[Zn(C2H4NO2)(H2O)4]⁺(aq) = [Zn(C2H4NO2)(OH)(H2O)3](aq) + H⁺(aq), ligand, in any protonation state: glycinate by PBE0-D3(BJ)/SMD//B3LYP-D4 with 12 explicit outer waters (remark: the same calculation in ωB97M-V/SMD missed its lab check; the method's mean absolute error on like measurements is 2.2 log units) => pKa (25 °C) 8.3
[Cu(C2H8N2)(H2O)]⁺(aq) = [Cu(C2H8N2)(OH)](aq) + H⁺(aq), ligand, in any protonation state: ethylenediamine by LC-ωPBE-D3(BJ)/SMD//B3LYP-D4 with no outer waters and a literature proton hydration energy (remark: the same calculation in ωB97M-V/SMD missed its lab check; the method's mean absolute error on like measurements is 4.1 log units) => pKa (25 °C) 13.2
ionization of [Fe(NO3)(H2O)5]²⁺ in water to H⁺ and the conjugate base [Fe(NO3)(OH)(H2O)4]⁺, ligand, in any protonation state: nitrate by r²SCAN-D4/SMD//B3LYP-D4 with 12 explicit outer waters (remark: the same calculation in ωB97M-V/SMD missed its lab check; the method's mean absolute error on like measurements is 2.6 log units) => pKa (25 °C) 1.1
ionization of [Al(C4H5O6)(H2O)4]²⁺ in water to H⁺ and the conjugate base [Al(C4H4O6)(H2O)4]⁺, ligand, in any protonation state: L-tartrate by PBE0-D3(BJ)/SMD//B3LYP-D4 with 12 explicit outer waters (remark: the same calculation in ωB97M-V/SMD missed its lab check; the method's mean absolute error on like measurements is 2.2 log units) => pKa (25 °C) -0.8
aqueous equilibrium HBr ⇌ Br⁻ + H⁺ by r²SCAN-D4/SMD//B3LYP-D4 with no outer waters and a literature proton hydration energy (remark: the same calculation in ωB97M-V/SMD missed its lab check; the method's mean absolute error on like measurements is 3.4 log units) => pKa (25 °C) -4.1
dissociation C2H3N3 ⇌ C2H2N3⁻ + H⁺ in water, ligand, in any protonation state: 1,2,4-triazole by r²SCAN-D4/SMD//B3LYP-D4 with no outer waters and a literature proton hydration energy (remark: the same calculation in ωB97M-V/SMD missed its lab check; the method's mean absolute error on like measurements is 3.4 log units) => pKa (25 °C) 15.1
deprotonation of C3H4NS⁺ to C3H3NS and H⁺ in aqueous solution, ligand, in any protonation state: thiazole by r²SCAN-D4/SMD//B3LYP-D4 with no outer waters and a literature proton hydration energy (remark: the same calculation in ωB97M-V/SMD missed its lab check; the method's mean absolute error on like measurements is 3.4 log units) => pKa (25 °C) -0.2
aqueous equilibrium [Bi(C3H4N2)(H2O)7]³⁺ ⇌ [Bi(C3H4N2)(OH)(H2O)5]²⁺ + H2O + H⁺, ligand, in any protonation state: imidazole by ωB97M-V/SMD//B3LYP-D4 with no outer waters and a literature proton hydration energy (remark: this method missed its lab check; the method's mean absolute error on like measurements is 4.1 log units) => pKa (25 °C) -1.8, ΔG°_rxn(25 °C) -10.4 kJ mol⁻¹
aqueous-phase deprotonation step [NbO(O2)(OH)(H2O)3] → [NbO(O2)(OH)2(H2O)2]⁻ + H⁺, ligand, in any protonation state: peroxide by r²SCAN-D4/SMD//B3LYP-D4 with no outer waters and a literature proton hydration energy (remark: the same calculation in ωB97M-V/SMD missed its lab check; the method's mean absolute error on like measurements is 4.0 log units) => pKa (25 °C) 4.7
ionization equilibrium [CrF4(H2O)2]⁻ ⇌ H⁺ + [CrF4(OH)(H2O)]²⁻ in water by PBE0-D3(BJ)/SMD//B3LYP-D4 with no outer waters and a literature proton hydration energy (remark: the same calculation in ωB97M-V/SMD missed its lab check; the method's mean absolute error on like measurements is 4.1 log units) => pKa (25 °C) 14.7
dissociation H2S2O3 ⇌ HS2O3⁻ + H⁺ in water, ligand, in any protonation state: thiosulfate by LC-ωPBE-D3(BJ)/SMD//B3LYP-D4 with no outer waters and a literature proton hydration energy (remark: the same calculation in ωB97M-V/SMD missed its lab check; the method's mean absolute error on like measurements is 3.8 log units) => pKa (25 °C) -9.6
aqueous-phase deprotonation step [WO2(H2PO4)(OH)(H2O)2] → [WO2(HPO4)(OH)(H2O)2]⁻ + H⁺, ligand, in any protonation state: phosphate by ωB97M-V/C-PCM//B3LYP-D4 with no outer waters and a literature proton hydration energy (remark: the same calculation in ωB97M-V/SMD missed its lab check) => pKa (25 °C) -2.0
the aqueous equilibrium [TeO(OH)2(H2O)2] ⇌ [TeO2(OH)(H2O)]⁻ + H2O + H⁺ by ωB97M-V/SMD//B3LYP-D4 with 12 explicit outer waters (remark: this method missed its lab check; the method's mean absolute error on like measurements is 1.6 log units) => pKa (25 °C) 6.0, ΔG°_rxn(25 °C) 34.4 kJ mol⁻¹
reaction [Ni(C2HO4)(H2O)5]⁺ ⇌ [Ni(C2O4)(H2O)4] + H2O + H⁺ in aqueous solution, ligand, in any protonation state: oxalate by PBE0-D3(BJ)/SMD//B3LYP-D4 with 12 explicit outer waters (remark: the same calculation in ωB97M-V/SMD missed its lab check; the method's mean absolute error on like measurements is 2.2 log units) => pKa (25 °C) -3.1
deprotonation of aqueous [Ga(C3H4N2)(H2O)5]³⁺ to give [Ga(C3H4N2)(OH)(H2O)4]²⁺ and H⁺, ligand, in any protonation state: imidazole by PBE0-D3(BJ)/SMD//B3LYP-D4 with no outer waters and a literature proton hydration energy (remark: the same calculation in ωB97M-V/SMD missed its lab check; the method's mean absolute error on like measurements is 4.1 log units) => pKa (25 °C) -1.3
ionization of [YF(H2O)7]²⁺ in water to H⁺ and the conjugate base [YF(OH)(H2O)6]⁺ by ωB97M-V/SMD//B3LYP-D4 with 12 explicit outer waters (remark: this method missed its lab check; the method's mean absolute error on like measurements is 1.6 log units) => pKa (25 °C) 6.9, ΔG°_rxn(25 °C) 39.2 kJ mol⁻¹
aqueous-phase deprotonation step [Ta(HPO4)(OH)3(H2O)2] → [Ta(HPO4)(OH)4(H2O)]⁻ + H⁺, ligand, in any protonation state: phosphate by r²SCAN-D4/SMD//B3LYP-D4 with no outer waters and a literature proton hydration energy (remark: the same calculation in ωB97M-V/SMD missed its lab check; the method's mean absolute error on like measurements is 4.0 log units) => pKa (25 °C) 1.2
reaction [Pb(HO2)(H2O)4]⁺ ⇌ [Pb(HO2)(OH)(H2O)2] + H2O + H⁺ in aqueous solution, ligand, in any protonation state: peroxide by LC-ωPBE-D3(BJ)/SMD//B3LYP-D4 with no outer waters and a literature proton hydration energy (remark: the same calculation in ωB97M-V/SMD missed its lab check; the method's mean absolute error on like measurements is 4.1 log units) => pKa (25 °C) 8.2
aqueous-phase deprotonation step [Sb(H3SiO4)(OH)2(H2O)] → [Sb(H2SiO4)(OH)2(H2O)]⁻ + H⁺, ligand, in any protonation state: silicate by r²SCAN-D4/SMD//B3LYP-D4 with 12 explicit outer waters (remark: the same calculation in ωB97M-V/SMD missed its lab check; the method's mean absolute error on like measurements is 2.6 log units) => pKa (25 °C) 5.5
dissociation C2H4O2S ⇌ C2H3O2S⁻ + H⁺ in water, ligand, in any protonation state: thioglycolate by LC-ωPBE-D3(BJ)/SMD//B3LYP-D4 with no outer waters and a literature proton hydration energy (remark: the same calculation in ωB97M-V/SMD missed its lab check; the method's mean absolute error on like measurements is 3.8 log units) => pKa (25 °C) 7.7
deprotonation of aqueous [Mn(H2O)6]³⁺ to give [Mn(OH)(H2O)5]²⁺ and H⁺ by PBE0-D3(BJ)/SMD//B3LYP-D4 with no outer waters and a literature proton hydration energy (remark: the same calculation in ωB97M-V/SMD missed its lab check; the method's mean absolute error on like measurements is 4.1 log units) => pKa (25 °C) -11.7
aqueous equilibrium [Fe(C2H9N2)(OH)(H2O)4]³⁺ ⇌ [Fe(C2H8N2)(OH)(H2O)3]²⁺ + H2O + H⁺, ligand, in any protonation state: ethylenediamine by ωB97M-V/C-PCM//B3LYP-D4 with no outer waters and a literature proton hydration energy (remark: the same calculation in ωB97M-V/SMD missed its lab check) => pKa (25 °C) -6.7
[FeCl(H2O)5]⁺(aq) = [FeCl(OH)(H2O)4](aq) + H⁺(aq) by ωB97M-V/SMD//B3LYP-D4 with 12 explicit outer waters (remark: this method missed its lab check; the method's mean absolute error on like measurements is 1.6 log units) => pKa (25 °C) 7.9, ΔG°_rxn(25 °C) 45.0 kJ mol⁻¹
[Cu(HSO4)(H2O)5]⁺(aq) = [Cu(SO4)(H2O)5](aq) + H⁺(aq), ligand, in any protonation state: sulfate by ωB97M-V/SMD//B3LYP-D4 with no outer waters and a literature proton hydration energy (remark: this method missed its lab check; the method's mean absolute error on like measurements is 4.1 log units) => pKa (25 °C) -3.7, ΔG°_rxn(25 °C) -21.0 kJ mol⁻¹
deprotonation of aqueous [Co(C3H4N2)(H2O)5]³⁺ to give [Co(C3H3N2)(H2O)5]²⁺ and H⁺, ligand, in any protonation state: imidazole by r²SCAN-D4/SMD//B3LYP-D4 with no outer waters and a literature proton hydration energy (remark: the same calculation in ωB97M-V/SMD missed its lab check; the method's mean absolute error on like measurements is 4.0 log units; a ligand is largely a radical, so the oxidation state is only formal; a species may have a lower form) => pKa (25 °C) -4.6
deprotonation of aqueous [Ru(NH3)4(H2O)2]³⁺ to give [Ru(NH3)4(OH)(H2O)]²⁺ and H⁺ by ωB97M-V/SMD//B3LYP-D4 with no outer waters and a literature proton hydration energy (remark: this method missed its lab check; the method's mean absolute error on like measurements is 4.1 log units) => pKa (25 °C) -1.8, ΔG°_rxn(25 °C) -10.3 kJ mol⁻¹
dissociation H2SO4 ⇌ HSO4⁻ + H⁺ in water, ligand, in any protonation state: sulfate by ωB97M-V/C-PCM//B3LYP-D4 with no outer waters and a literature proton hydration energy (remark: the same calculation in ωB97M-V/SMD missed its lab check) => pKa (25 °C) -9.3
the aqueous equilibrium HCl ⇌ Cl⁻ + H⁺ by r²SCAN-D4/SMD//B3LYP-D4 with no outer waters and a literature proton hydration energy (remark: the same calculation in ωB97M-V/SMD missed its lab check; the method's mean absolute error on like measurements is 3.4 log units) => pKa (25 °C) 0.1
H⁺ release from [Cu(NH3)2(H2O)4]²⁺ yielding [Cu(NH3)2(OH)(H2O)2]⁺ + H2O in water by PBE0-D3(BJ)/SMD//B3LYP-D4 with 12 explicit outer waters (remark: the same calculation in ωB97M-V/SMD missed its lab check; the method's mean absolute error on like measurements is 2.2 log units) => pKa (25 °C) 5.0
the aqueous equilibrium [Cr(OH)(H2O)5]²⁺ ⇌ [Cr(OH)2(H2O)4]⁺ + H⁺ by LC-ωPBE-D3(BJ)/SMD//B3LYP-D4 with no outer waters and a literature proton hydration energy (remark: the same calculation in ωB97M-V/SMD missed its lab check; the method's mean absolute error on like measurements is 4.1 log units) => pKa (25 °C) 2.6
ionization of [Ni(NH2OH)(H2O)5]²⁺ in water to H⁺ and the conjugate base [Ni(NH2O)(H2O)5]⁺, ligand, in any protonation state: hydroxylamine by ωB97M-V/C-PCM//B3LYP-D4 with no outer waters and a literature proton hydration energy (remark: the same calculation in ωB97M-V/SMD missed its lab check) => pKa (25 °C) 8.4
H⁺ release from [Cu(C6H5N3)(H2O)5]²⁺ yielding [Cu(C6H4N3)(H2O)4]⁺ + H2O in water, ligand, in any protonation state: benzotriazole by r²SCAN-D4/SMD//B3LYP-D4 with 12 explicit outer waters (remark: the same calculation in ωB97M-V/SMD missed its lab check; the method's mean absolute error on like measurements is 2.6 log units) => pKa (25 °C) 0.2